Relaxed structures from a DFT study of these cases:
- a 2-atom Co cluster on bare monoclinic ZrO2(-111)
- a single Co adatom on bare monoclinic ZrO2(-111)
- a 3-atom Co cluster on bare monoclinic ZrO2(-111)
- a 4-atom Co cluster on bare monoclinic ZrO2(-111)
- a 5-atom Co cluster on bare monoclinic ZrO2(-111)
- a 6-atom Co cluster on bare monoclinic ZrO2(-111)

They can include metastable forms and reference structures, such as a clean host or a free molecule. Learned potentials proposed many of the starting structures, and made any amorphous part.

A slab (Co4O72Zr36, net moment 6 μB), relaxed in rev-vdW-DF2 with the first 36 atoms held:
112
Lattice="11.9703 0 0 -4.9808 11.1149 0 0 0 27.3" pbc="T T F"
O 8.003 3.232 2
O 2.352 6.937 2
O -3.298 10.642 2
O 10.682 0.442 2.446
O 5.032 4.147 2.446
O -0.619 7.852 2.446
O 4.436 0.532 2.537
O -1.214 4.237 2.537
O 5.106 7.942 2.537
O 8.232 0.659 2.926
Zr 9.528 2.347 2.899
O 2.582 4.364 2.926
Zr 3.877 6.052 2.899
O -3.069 8.069 2.926
Zr -1.773 9.757 2.899
O 1.8 2.027 3.142
O 8.12 5.732 3.142
O 2.47 9.437 3.142
Zr 3.832 2.599 3.155
Zr -1.819 6.304 3.155
Zr 4.501 10.009 3.155
Zr 6.307 0.128 3.431
Zr 0.589 0.353 3.428
Zr 0.657 3.833 3.431
Zr 6.909 4.058 3.428
Zr 6.976 7.538 3.431
Zr 1.258 7.762 3.428
O 5.876 2.143 3.948
O 0.226 5.848 3.948
O 6.546 9.553 3.948
O -0.562 2.257 4.149
O 5.758 5.962 4.149
O 0.108 9.667 4.149
O 8.593 3.098 4.498
O 2.943 6.803 4.498
O -2.708 10.508 4.498
O 3.775 2.957 5.148
O 4.429 10.378 5.132
O -1.876 6.668 5.154
O 6.693 0.219 5.518
O 1.05 3.926 5.521
O 7.362 7.596 5.519
O 0.235 0.315 5.742
O 6.569 4.016 5.748
O 0.911 7.711 5.753
Zr 5.538 2.064 6.055
Zr -0.115 5.78 6.066
Zr 6.208 9.481 6.068
O 4.252 0.471 6.229
O -1.405 4.177 6.185
O 4.918 7.87 6.23
Zr -0.274 2.296 6.302
Zr 6.044 6.004 6.311
Zr 0.403 9.712 6.318
Zr 8.621 3.603 6.511
Zr 2.957 7.311 6.532
Zr -2.698 10.985 6.524
O 9.749 1.736 6.646
O 4.08 5.428 6.604
O -1.543 9.124 6.615
Zr 8.455 0.116 6.771
Zr 2.805 3.842 6.765
Zr -2.846 7.558 6.787
O 1.795 1.882 7.072
O 8.104 5.597 7.114
O 2.437 9.3 7.099
O -3.996 9.38 7.242
O 7.298 1.99 7.315
O 1.638 5.681 7.335
O 5.166 10.331 7.639
O 4.584 2.958 7.69
O -1.073 6.619 7.727
O -0.195 2.906 8.333
O 6.04 6.414 8.379
O 0.394 10.196 8.368
O 8.938 3.663 8.672
O 3.264 7.327 8.689
O -2.355 11.043 8.689
O 8.084 0.057 8.903
O 2.477 3.749 8.882
O -3.155 7.476 8.899
O 0.122 0.226 9.3
Zr 1.529 1.796 9.298
Zr 7.818 5.517 9.331
Zr 7.677 2.083 9.395
Zr 2.024 5.748 9.421
Zr 2.076 9.251 9.435
Zr -3.653 9.502 9.473
Zr 4.535 3.32 9.676
O 6.575 3.903 9.723
Zr -1.132 6.982 9.73
O 0.89 7.547 9.703
O 6.294 8.908 9.65
Zr 5.11 10.743 9.677
O 5.777 1.556 9.934
Zr -1.174 3.496 9.944
Zr 5.056 7.237 9.949
Zr -0.521 10.982 9.991
O 0.15 5.178 10.058
O 9.524 1.71 10.306
O 3.898 5.364 10.34
O 3.348 1.792 10.382
O -2.331 5.409 10.404
O -1.61 9.035 10.432
O 3.941 9.125 10.431
O 0.294 2.368 10.891
O 6.737 6.379 10.913
O 1.033 10.099 10.875
Co 0.444 0.438 11.402
Co 6.73 9.424 11.546
Co -2.956 9.49 11.823
Co 7.716 7.553 11.957

A slab (Co4O72Zr36, net moment 6 μB), relaxed in PBEsol with the first 36 atoms held:
112
Lattice="11.9703 0 0 -4.9808 11.1149 0 0 0 27.3" pbc="T T F"
O 8.003 3.232 2
O 2.352 6.937 2
O -3.298 10.642 2
O 10.682 0.442 2.446
O 5.032 4.147 2.446
O -0.619 7.852 2.446
O 4.436 0.532 2.537
O -1.214 4.237 2.537
O 5.106 7.942 2.537
O 8.232 0.659 2.926
Zr 9.528 2.347 2.899
O 2.582 4.364 2.926
Zr 3.877 6.052 2.899
O -3.069 8.069 2.926
Zr -1.773 9.757 2.899
O 1.8 2.027 3.142
O 8.12 5.732 3.142
O 2.47 9.437 3.142
Zr 3.832 2.599 3.155
Zr -1.819 6.304 3.155
Zr 4.501 10.009 3.155
Zr 6.307 0.128 3.431
Zr 0.589 0.353 3.428
Zr 0.657 3.833 3.431
Zr 6.909 4.058 3.428
Zr 6.976 7.538 3.431
Zr 1.258 7.762 3.428
O 5.876 2.143 3.948
O 0.226 5.848 3.948
O 6.546 9.553 3.948
O -0.562 2.257 4.149
O 5.758 5.962 4.149
O 0.108 9.667 4.149
O 8.593 3.098 4.498
O 2.943 6.803 4.498
O -2.708 10.508 4.498
O 3.762 2.957 5.124
O -1.872 6.653 5.133
O 4.442 10.359 5.138
O 6.681 0.182 5.507
O 1.043 3.924 5.504
O 7.36 7.626 5.503
O 0.243 0.3 5.729
O 6.553 4.019 5.717
O 0.927 7.721 5.726
Zr 5.531 2.066 6.048
Zr -0.108 5.762 6.034
Zr 6.2 9.476 6.039
O 4.249 0.46 6.229
O -1.391 4.178 6.208
O 4.915 7.879 6.18
Zr -0.269 2.3 6.289
Zr 6.042 5.995 6.275
Zr 0.395 9.701 6.285
Zr 8.606 3.586 6.494
Zr 2.969 7.314 6.502
Zr -2.699 11.017 6.503
O 9.757 1.716 6.582
O 4.095 5.444 6.619
O -1.579 9.136 6.566
Zr -2.846 7.552 6.733
Zr 8.457 0.15 6.757
Zr 2.81 3.828 6.758
O 8.109 5.589 7.035
O 1.759 1.895 7.071
O 2.447 9.304 7.108
O 7.316 1.979 7.188
O 1.654 5.696 7.288
O -4.015 9.379 7.29
O 4.5 2.931 7.619
O -1.063 6.683 7.644
O 5.246 10.338 7.675
O -0.285 2.776 8.324
O 6.123 6.591 8.293
O 0.365 10.076 8.333
O 8.956 3.64 8.631
O -2.438 11.028 8.635
O 3.274 7.36 8.652
O 8.152 0.083 8.848
O -3.179 7.451 8.834
O 2.449 3.757 8.871
O 6.432 3.9 9.249
Zr 7.844 5.498 9.251
Zr 2.127 9.253 9.336
Zr 1.38 1.839 9.37
Zr 7.63 2.119 9.382
Zr 2.037 5.786 9.357
Zr -3.646 9.446 9.361
O 5.652 1.461 9.566
Zr -1.112 7.029 9.613
O 0.208 0.127 9.673
Zr 4.449 3.276 9.657
O 0.931 7.613 9.736
Zr 5.181 10.678 9.66
Zr -0.64 10.941 9.844
Zr -1.199 3.591 9.927
O 0.12 5.265 9.852
Zr 5.13 7.189 9.877
O 6.449 8.871 9.976
O 3.878 5.396 10.249
O 3.265 1.695 10.332
O -2.293 5.508 10.304
O -1.762 9.079 10.257
O 3.981 9.135 10.331
O 9.678 1.611 10.408
O 0.348 2.698 10.801
O 6.586 6.048 10.82
O 1.058 10.216 10.851
Co 6.715 4.128 11.248
Co 6.466 0.861 11.363
Co 8.428 2.26 11.682
Co 6.537 2.563 12.717

A slab (Co4O72Zr36, net moment 6 μB), relaxed in rev-vdW-DF2 with the first 36 atoms held:
112
Lattice="11.9703 0 0 -4.9808 11.1149 0 0 0 27.3" pbc="T T F"
O 8.003 3.232 2
O 2.352 6.937 2
O -3.298 10.642 2
O 10.682 0.442 2.446
O 5.032 4.147 2.446
O -0.619 7.852 2.446
O 4.436 0.532 2.537
O -1.214 4.237 2.537
O 5.106 7.942 2.537
O 8.232 0.659 2.926
Zr 9.528 2.347 2.899
O 2.582 4.364 2.926
Zr 3.877 6.052 2.899
O -3.069 8.069 2.926
Zr -1.773 9.757 2.899
O 1.8 2.027 3.142
O 8.12 5.732 3.142
O 2.47 9.437 3.142
Zr 3.832 2.599 3.155
Zr -1.819 6.304 3.155
Zr 4.501 10.009 3.155
Zr 6.307 0.128 3.431
Zr 0.589 0.353 3.428
Zr 0.657 3.833 3.431
Zr 6.909 4.058 3.428
Zr 6.976 7.538 3.431
Zr 1.258 7.762 3.428
O 5.876 2.143 3.948
O 0.226 5.848 3.948
O 6.546 9.553 3.948
O -0.562 2.257 4.149
O 5.758 5.962 4.149
O 0.108 9.667 4.149
O 8.593 3.098 4.498
O 2.943 6.803 4.498
O -2.708 10.508 4.498
O 3.761 2.963 5.139
O -1.875 6.656 5.148
O 4.439 10.366 5.154
O 6.689 0.185 5.522
O 1.048 3.926 5.52
O 7.367 7.627 5.518
O 6.551 4.018 5.74
O 0.922 7.719 5.748
O 0.239 0.3 5.751
Zr 5.534 2.07 6.071
Zr -0.107 5.767 6.056
Zr 6.201 9.481 6.061
O 4.248 0.46 6.243
O -1.394 4.177 6.231
O 4.913 7.88 6.195
Zr -0.269 2.302 6.316
Zr 6.043 5.998 6.301
Zr 0.395 9.702 6.31
Zr 8.604 3.578 6.519
Zr 2.968 7.311 6.524
Zr -2.699 11.014 6.525
O 9.756 1.711 6.609
O 4.096 5.44 6.646
O -1.579 9.131 6.588
Zr 8.452 0.141 6.789
Zr 2.808 3.819 6.786
Zr -2.847 7.544 6.763
O 1.763 1.892 7.098
O 8.11 5.585 7.071
O 2.45 9.302 7.136
O 7.307 1.974 7.24
O 1.647 5.691 7.327
O -4.021 9.376 7.33
O 4.504 2.917 7.663
O -1.059 6.674 7.69
O 5.247 10.325 7.719
O 6.114 6.59 8.337
O -0.286 2.771 8.368
O 0.362 10.074 8.374
O 8.956 3.637 8.678
O 3.279 7.359 8.689
O -2.422 11.026 8.669
O 8.147 0.078 8.901
O 2.45 3.753 8.916
O -3.177 7.448 8.881
O 6.432 3.904 9.315
Zr 7.838 5.499 9.305
Zr 1.384 1.84 9.428
Zr 2.035 5.783 9.41
Zr 2.127 9.252 9.392
Zr -3.644 9.444 9.415
Zr 7.635 2.109 9.453
O 5.656 1.459 9.648
O 0.213 0.128 9.722
Zr 4.449 3.274 9.714
Zr -1.115 7.024 9.675
Zr 5.184 10.675 9.718
O 0.929 7.611 9.8
O 0.118 5.256 9.904
Zr 5.127 7.191 9.943
Zr -0.64 10.937 9.908
Zr -1.203 3.583 9.988
O 6.454 8.868 10.041
O 3.873 5.394 10.325
O -1.767 9.078 10.336
O 3.262 1.689 10.414
O -2.304 5.505 10.385
O 3.976 9.129 10.411
O 9.69 1.6 10.456
O 0.356 2.696 10.872
O 6.597 6.064 10.889
O 1.062 10.208 10.916
Co 6.704 4.127 11.364
Co 6.478 0.856 11.492
Co 8.457 2.253 11.779
Co 6.567 2.571 12.867

A slab (Co5O72Zr36, net moment 9 μB), relaxed in r2SCAN+rVV10 with the first 36 atoms held:
113
Lattice="11.9703 0 0 -4.9808 11.1149 0 0 0 27.3" pbc="T T F"
O 8.003 3.232 2
O 2.352 6.937 2
O -3.298 10.642 2
O 10.682 0.442 2.446
O 5.032 4.147 2.446
O -0.619 7.852 2.446
O 4.436 0.532 2.537
O -1.214 4.237 2.537
O 5.106 7.942 2.537
O 8.232 0.659 2.926
Zr 9.528 2.347 2.899
O 2.582 4.364 2.926
Zr 3.877 6.052 2.899
O -3.069 8.069 2.926
Zr -1.773 9.757 2.899
O 1.8 2.027 3.142
O 8.12 5.732 3.142
O 2.47 9.437 3.142
Zr 3.832 2.599 3.155
Zr -1.819 6.304 3.155
Zr 4.501 10.009 3.155
Zr 6.307 0.128 3.431
Zr 0.589 0.353 3.428
Zr 0.657 3.833 3.431
Zr 6.909 4.058 3.428
Zr 6.976 7.538 3.431
Zr 1.258 7.762 3.428
O 5.876 2.143 3.948
O 0.226 5.848 3.948
O 6.546 9.553 3.948
O -0.562 2.257 4.149
O 5.758 5.962 4.149
O 0.108 9.667 4.149
O 8.593 3.098 4.498
O 2.943 6.803 4.498
O -2.708 10.508 4.498
O 3.766 2.922 5.147
O -1.881 6.641 5.138
O 4.433 10.348 5.132
O 6.682 0.216 5.512
O 1.039 3.912 5.515
O 7.354 7.599 5.515
O 0.237 0.313 5.722
O 6.564 4.004 5.733
O 0.914 7.705 5.74
Zr -0.107 5.768 6.042
Zr 5.535 2.063 6.054
Zr 6.215 9.482 6.058
O -1.391 4.171 6.25
O 4.268 0.467 6.295
Zr -0.282 2.281 6.298
Zr 6.041 5.98 6.302
O 4.945 7.869 6.296
Zr 0.404 9.691 6.313
Zr 8.615 3.6 6.507
Zr 2.967 7.299 6.507
Zr -2.695 11.008 6.52
O 9.716 1.74 6.572
O 4.068 5.417 6.551
O -1.556 9.134 6.588
Zr 8.442 0.127 6.751
Zr 2.795 3.818 6.764
Zr -2.851 7.556 6.753
O 1.765 1.883 7.083
O 8.09 5.587 7.096
O 2.482 9.287 7.055
O -3.985 9.409 7.23
O 7.288 1.979 7.308
O 1.648 5.675 7.304
O -1.069 6.655 7.645
O 5.225 10.448 7.617
O 4.59 2.997 7.678
O 0.446 10.049 8.349
O -0.292 2.685 8.36
O 5.99 6.248 8.381
O 8.852 3.64 8.668
O 3.231 7.333 8.666
O -2.419 11.089 8.706
O -3.21 7.402 8.83
O 8.085 0.021 8.873
O 2.454 3.723 8.864
Zr 1.407 1.81 9.426
Zr 7.655 2.057 9.39
Zr 7.778 5.511 9.359
Zr 2.027 5.733 9.387
O 6.287 8.856 9.419
Zr 2.074 9.185 9.391
Zr -3.626 9.431 9.436
Zr -1.125 6.915 9.623
Zr 5.111 10.66 9.62
Zr 4.523 3.347 9.663
O 0.117 0.145 9.758
O 5.701 1.52 9.791
O 0.102 5.147 9.806
O 0.924 7.497 9.789
Zr -1.22 3.486 9.941
O 6.567 3.872 9.876
Zr 5.09 7.269 9.867
Zr -0.58 10.989 9.897
O -1.535 8.934 10.045
O 9.5 1.658 10.287
O 3.9 5.353 10.296
O -2.348 5.395 10.379
O 3.969 9.112 10.395
O 3.273 1.904 10.514
O 0.302 2.623 10.874
O 6.776 6.623 10.885
O 1.082 10.056 10.921
Co -4.249 10.598 11.631
Co 7.574 8.233 11.692
Co -2.307 9.438 11.826
Co 2.93 0.604 11.962
Co -0.202 10.217 12.34

A slab (Co5O72Zr36, net moment 11 μB), relaxed in r2SCAN+rVV10 with the first 36 atoms held:
113
Lattice="11.9703 0 0 -4.9808 11.1149 0 0 0 27.3" pbc="T T F"
O 8.003 3.232 2
O 2.352 6.937 2
O -3.298 10.642 2
O 10.682 0.442 2.446
O 5.032 4.147 2.446
O -0.619 7.852 2.446
O 4.436 0.532 2.537
O -1.214 4.237 2.537
O 5.106 7.942 2.537
O 8.232 0.659 2.926
Zr 9.528 2.347 2.899
O 2.582 4.364 2.926
Zr 3.877 6.052 2.899
O -3.069 8.069 2.926
Zr -1.773 9.757 2.899
O 1.8 2.027 3.142
O 8.12 5.732 3.142
O 2.47 9.437 3.142
Zr 3.832 2.599 3.155
Zr -1.819 6.304 3.155
Zr 4.501 10.009 3.155
Zr 6.307 0.128 3.431
Zr 0.589 0.353 3.428
Zr 0.657 3.833 3.431
Zr 6.909 4.058 3.428
Zr 6.976 7.538 3.431
Zr 1.258 7.762 3.428
O 5.876 2.143 3.948
O 0.226 5.848 3.948
O 6.546 9.553 3.948
O -0.562 2.257 4.149
O 5.758 5.962 4.149
O 0.108 9.667 4.149
O 8.593 3.098 4.498
O 2.943 6.803 4.498
O -2.708 10.508 4.498
O 3.777 2.941 5.143
O -1.878 6.668 5.142
O 4.435 10.371 5.124
O 6.687 0.218 5.511
O 1.045 3.916 5.509
O 7.361 7.607 5.52
O 0.242 0.311 5.734
O 6.573 4.011 5.737
O 0.914 7.71 5.742
Zr -0.117 5.778 6.041
Zr 5.54 2.058 6.053
Zr 6.217 9.488 6.074
O -1.405 4.179 6.18
O 4.932 7.87 6.24
O 4.258 0.472 6.253
Zr -0.283 2.287 6.282
Zr 6.043 5.996 6.289
Zr 0.402 9.705 6.306
Zr 8.621 3.607 6.494
Zr 2.967 7.311 6.507
Zr -2.692 10.977 6.533
O 9.738 1.745 6.614
O 4.076 5.422 6.557
O -1.548 9.129 6.591
Zr 2.808 3.842 6.739
Zr 8.457 0.119 6.755
Zr -2.858 7.577 6.785
O 1.796 1.878 7.065
O 8.106 5.602 7.1
O 2.455 9.298 7.072
O 7.296 1.983 7.31
O 1.644 5.676 7.304
O -3.985 9.402 7.273
O 5.165 10.366 7.608
O 4.59 2.975 7.678
O -1.086 6.63 7.67
O -0.204 2.887 8.289
O 6.012 6.325 8.347
O 0.413 10.143 8.334
O 8.897 3.652 8.645
O 3.27 7.311 8.64
O -2.379 11.064 8.721
O 8.106 0.046 8.894
O 2.486 3.739 8.852
O -3.187 7.484 8.881
O 0.099 0.239 9.285
Zr 1.497 1.828 9.256
Zr 7.792 5.527 9.309
Zr 7.682 2.068 9.383
Zr 2.042 5.746 9.38
Zr 2.072 9.229 9.381
O 6.303 8.88 9.47
Zr -1.11 6.955 9.642
Zr -3.708 9.515 9.564
Zr 4.547 3.339 9.658
O 0.929 7.524 9.688
Zr 5.113 10.651 9.661
O 6.583 3.892 9.774
O 5.743 1.557 9.861
Zr -1.217 3.55 9.865
O 0.138 5.182 9.935
Zr 5.078 7.266 9.867
Zr -0.499 10.973 9.97
O -1.475 8.947 10.2
O 9.554 1.711 10.273
O -2.34 5.409 10.348
O 3.915 5.361 10.293
O 3.953 9.077 10.379
O 3.301 1.854 10.482
O 0.293 2.563 10.826
O 1.065 10.102 10.827
O 6.738 6.485 10.851
Co 0.06 0.702 11.298
Co 2.386 0.55 11.807
Co 7.736 7.809 11.781
Co -2.332 9.364 11.87
Co 7.497 9.952 12.46

A slab (Co5O72Zr36, net moment 9 μB), relaxed in r2SCAN+rVV10 with the first 36 atoms held:
113
Lattice="11.9703 0 0 -4.9808 11.1149 0 0 0 27.3" pbc="T T F"
O 8.003 3.232 2
O 2.352 6.937 2
O -3.298 10.642 2
O 10.682 0.442 2.446
O 5.032 4.147 2.446
O -0.619 7.852 2.446
O 4.436 0.532 2.537
O -1.214 4.237 2.537
O 5.106 7.942 2.537
O 8.232 0.659 2.926
Zr 9.528 2.347 2.899
O 2.582 4.364 2.926
Zr 3.877 6.052 2.899
O -3.069 8.069 2.926
Zr -1.773 9.757 2.899
O 1.8 2.027 3.142
O 8.12 5.732 3.142
O 2.47 9.437 3.142
Zr 3.832 2.599 3.155
Zr -1.819 6.304 3.155
Zr 4.501 10.009 3.155
Zr 6.307 0.128 3.431
Zr 0.589 0.353 3.428
Zr 0.657 3.833 3.431
Zr 6.909 4.058 3.428
Zr 6.976 7.538 3.431
Zr 1.258 7.762 3.428
O 5.876 2.143 3.948
O 0.226 5.848 3.948
O 6.546 9.553 3.948
O -0.562 2.257 4.149
O 5.758 5.962 4.149
O 0.108 9.667 4.149
O 8.593 3.098 4.498
O 2.943 6.803 4.498
O -2.708 10.508 4.498
O 3.771 2.949 5.143
O -1.883 6.665 5.127
O 4.444 10.351 5.142
O 6.695 0.212 5.509
O 1.038 3.893 5.518
O 7.361 7.63 5.514
O 0.255 0.311 5.734
O 6.561 4.003 5.743
O 0.908 7.725 5.728
Zr 5.538 2.068 6.047
Zr 6.216 9.476 6.05
Zr -0.111 5.78 6.061
O 4.249 0.469 6.194
O -1.39 4.164 6.244
O 4.937 7.883 6.242
Zr -0.277 2.287 6.297
Zr 6.048 5.999 6.317
Zr 0.389 9.698 6.289
Zr 8.611 3.606 6.506
Zr 2.969 7.298 6.509
Zr -2.679 11.025 6.513
O 9.72 1.721 6.563
O 4.095 5.421 6.587
O -1.557 9.149 6.627
Zr 8.454 0.134 6.743
Zr 2.801 3.847 6.765
Zr -2.845 7.532 6.757
O 1.775 1.893 7.122
O 8.098 5.598 7.068
O 2.455 9.294 7.064
O 1.669 5.7 7.229
O 7.285 1.967 7.307
O -4.001 9.406 7.306
O -1.148 6.637 7.623
O 4.574 2.922 7.679
O 5.264 10.399 7.668
O 0.466 10.278 8.317
O -0.323 2.627 8.359
O 6.023 6.383 8.355
O 8.876 3.613 8.638
O 3.324 7.395 8.684
O -2.386 11.053 8.67
O 8.13 0.038 8.854
O 2.472 3.775 8.861
O -3.21 7.459 8.876
O 0.784 7.609 9.302
Zr 2.174 9.223 9.302
Zr 1.451 1.875 9.392
Zr 7.664 2.033 9.386
Zr 7.707 5.52 9.371
Zr 2.015 5.822 9.406
Zr -3.619 9.485 9.382
O 0.022 5.178 9.585
Zr 5.227 10.78 9.646
Zr 4.529 3.239 9.665
O 6.555 3.808 9.726
Zr -1.204 6.973 9.658
O 0.272 0.211 9.824
O 6.406 8.973 9.832
Zr -1.287 3.554 9.863
Zr -0.54 10.893 9.902
O 5.787 1.434 9.973
Zr 5.155 7.288 10.018
O 9.553 1.682 10.295
O 4.065 5.215 10.308
O -1.782 9.087 10.281
O 3.307 1.715 10.37
O -2.369 5.387 10.355
O 4.004 9.353 10.499
O 6.727 6.407 10.829
O 0.905 9.766 10.846
O 0.423 2.929 10.872
Co 0.996 7.747 11.34
Co 0.818 4.803 11.532
Co 3.063 5.98 11.738
Co 3.243 8.171 11.91
Co 1.448 6.479 13.142

A slab (Co5O72Zr36, net moment 9 μB), relaxed in r2SCAN+rVV10 with the first 36 atoms held:
113
Lattice="11.9703 0 0 -4.9808 11.1149 0 0 0 27.3" pbc="T T F"
O 8.003 3.232 2
O 2.352 6.937 2
O -3.298 10.642 2
O 10.682 0.442 2.446
O 5.032 4.147 2.446
O -0.619 7.852 2.446
O 4.436 0.532 2.537
O -1.214 4.237 2.537
O 5.106 7.942 2.537
O 8.232 0.659 2.926
Zr 9.528 2.347 2.899
O 2.582 4.364 2.926
Zr 3.877 6.052 2.899
O -3.069 8.069 2.926
Zr -1.773 9.757 2.899
O 1.8 2.027 3.142
O 8.12 5.732 3.142
O 2.47 9.437 3.142
Zr 3.832 2.599 3.155
Zr -1.819 6.304 3.155
Zr 4.501 10.009 3.155
Zr 6.307 0.128 3.431
Zr 0.589 0.353 3.428
Zr 0.657 3.833 3.431
Zr 6.909 4.058 3.428
Zr 6.976 7.538 3.431
Zr 1.258 7.762 3.428
O 5.876 2.143 3.948
O 0.226 5.848 3.948
O 6.546 9.553 3.948
O -0.562 2.257 4.149
O 5.758 5.962 4.149
O 0.108 9.667 4.149
O 8.593 3.098 4.498
O 2.943 6.803 4.498
O -2.708 10.508 4.498
O 3.765 2.954 5.131
O -1.877 6.64 5.144
O 4.443 10.358 5.139
O 6.686 0.192 5.517
O 1.041 3.923 5.516
O 7.364 7.62 5.511
O 0.242 0.298 5.742
O 6.559 4.021 5.728
O 0.922 7.717 5.735
Zr 6.213 9.473 6.044
Zr 5.533 2.079 6.063
Zr -0.104 5.77 6.052
O -1.383 4.176 6.245
O 4.92 7.88 6.201
O 4.262 0.458 6.259
Zr -0.272 2.292 6.314
Zr 6.04 5.991 6.293
Zr 0.391 9.694 6.297
Zr 8.62 3.601 6.511
Zr 2.97 7.318 6.513
Zr -2.689 11.012 6.506
O 9.743 1.717 6.587
O 4.086 5.446 6.616
O -1.582 9.127 6.555
Zr 8.452 0.137 6.751
Zr 2.807 3.828 6.767
Zr -2.847 7.535 6.751
O 1.778 1.89 7.073
O 8.102 5.589 7.075
O 2.445 9.306 7.111
O 7.316 1.997 7.231
O 1.646 5.694 7.307
O -4.013 9.374 7.305
O 4.518 2.955 7.632
O -1.058 6.69 7.674
O 5.246 10.333 7.667
O 6.091 6.539 8.321
O -0.296 2.677 8.355
O 0.347 10.011 8.362
O -2.423 11.02 8.638
O 8.97 3.671 8.69
O 3.233 7.358 8.666
O 8.127 0.053 8.85
O 2.433 3.75 8.886
O -3.173 7.447 8.862
Zr 1.394 1.81 9.371
Zr 7.691 2.087 9.371
O 6.444 3.889 9.386
Zr 7.79 5.53 9.35
Zr 2.024 5.782 9.384
Zr 2.119 9.265 9.386
Zr -3.633 9.445 9.384
O 5.678 1.452 9.556
Zr 5.204 10.635 9.65
O 0.237 0.107 9.73
Zr 4.444 3.266 9.685
Zr -1.107 7.063 9.656
O 0.074 5.259 9.825
O 0.929 7.612 9.849
Zr 5.11 7.191 9.916
O 6.445 8.864 9.933
Zr -0.609 10.955 9.862
Zr -1.16 3.572 10.003
O 9.7 1.504 10.31
O 3.861 5.392 10.276
O -1.749 9.088 10.302
O 3.283 1.67 10.359
O 3.975 9.124 10.372
O -2.329 5.633 10.516
O 0.398 2.692 10.83
O 6.582 6.175 10.841
O 1.103 10.341 10.871
Co 6.732 3.687 11.333
Co 6.463 1.107 11.513
Co 8.772 2.208 11.826
Co 8.853 4.405 11.895
Co 7.142 2.626 13.226

A slab (Co5O72Zr36, net moment 9 μB), relaxed in PBEsol with the first 36 atoms held:
113
Lattice="11.9703 0 0 -4.9808 11.1149 0 0 0 27.3" pbc="T T F"
O 8.003 3.232 2
O 2.352 6.937 2
O -3.298 10.642 2
O 10.682 0.442 2.446
O 5.032 4.147 2.446
O -0.619 7.852 2.446
O 4.436 0.532 2.537
O -1.214 4.237 2.537
O 5.106 7.942 2.537
O 8.232 0.659 2.926
Zr 9.528 2.347 2.899
O 2.582 4.364 2.926
Zr 3.877 6.052 2.899
O -3.069 8.069 2.926
Zr -1.773 9.757 2.899
O 1.8 2.027 3.142
O 8.12 5.732 3.142
O 2.47 9.437 3.142
Zr 3.832 2.599 3.155
Zr -1.819 6.304 3.155
Zr 4.501 10.009 3.155
Zr 6.307 0.128 3.431
Zr 0.589 0.353 3.428
Zr 0.657 3.833 3.431
Zr 6.909 4.058 3.428
Zr 6.976 7.538 3.431
Zr 1.258 7.762 3.428
O 5.876 2.143 3.948
O 0.226 5.848 3.948
O 6.546 9.553 3.948
O -0.562 2.257 4.149
O 5.758 5.962 4.149
O 0.108 9.667 4.149
O 8.593 3.098 4.498
O 2.943 6.803 4.498
O -2.708 10.508 4.498
O 3.773 2.941 5.138
O -1.881 6.655 5.139
O 4.435 10.364 5.116
O 6.681 0.216 5.501
O 1.04 3.917 5.504
O 7.358 7.603 5.511
O 0.238 0.31 5.726
O 6.573 4.014 5.726
O 0.914 7.703 5.733
Zr 5.53 2.053 6.039
Zr -0.121 5.772 6.033
Zr 6.217 9.476 6.052
O 4.258 0.469 6.242
O -1.406 4.175 6.19
O 4.928 7.87 6.228
Zr -0.281 2.29 6.272
Zr 6.047 5.998 6.281
Zr 0.402 9.701 6.293
Zr 8.614 3.607 6.488
Zr 2.962 7.306 6.5
Zr -2.699 10.979 6.524
O 9.735 1.744 6.598
O 4.08 5.42 6.559
O -1.551 9.128 6.567
Zr 8.449 0.129 6.73
Zr 2.808 3.841 6.738
Zr -2.851 7.58 6.78
O 2.454 9.295 7.05
O 1.785 1.881 7.052
O 8.1 5.6 7.096
O -3.991 9.397 7.244
O 7.293 1.986 7.282
O 1.65 5.667 7.295
O 5.165 10.376 7.587
O 4.579 2.971 7.664
O -1.078 6.639 7.658
O -0.212 2.852 8.287
O 6.021 6.364 8.331
O 0.401 10.114 8.314
O 8.887 3.645 8.635
O 3.267 7.311 8.631
O -2.39 11.075 8.674
O 8.084 0.044 8.845
O 2.479 3.72 8.852
O -3.17 7.484 8.864
O 0.07 0.224 9.341
Zr 1.504 1.821 9.251
Zr 7.666 2.07 9.35
Zr 7.791 5.532 9.294
Zr 2.044 5.741 9.363
Zr 2.061 9.215 9.351
O 6.277 8.903 9.48
Zr -3.728 9.52 9.527
Zr 4.543 3.329 9.642
Zr -1.109 6.936 9.639
Zr 5.073 10.666 9.6
O 6.566 3.902 9.736
O 0.934 7.503 9.689
O 5.738 1.562 9.84
Zr 5.075 7.277 9.849
Zr -1.227 3.527 9.85
O 0.137 5.159 9.91
Zr -0.494 10.956 9.953
O 9.513 1.683 10.241
O -1.393 8.941 10.209
O -2.34 5.39 10.317
O 3.917 5.354 10.258
O 3.94 9.099 10.349
O 3.308 1.841 10.504
O 0.231 2.515 10.834
O 6.743 6.506 10.834
O 1.094 10.122 10.793
Co 0.19 0.646 11.259
Co 2.374 0.552 11.646
Co 7.719 7.882 11.678
Co -2.423 9.413 11.659
Co -4.381 9.884 12.46
